crystal; symmetry; system; functional; remark; ΔH_f [eV per atom]
In2Ga2P2BiSb; P3m1; 1 + 1 superlattice; GGA-PBEsol; -; 0.0
SrCo2As2; I4/mmm; -; TPSS; doubtful: it includes the strain energy of another functional's geometry; -0.6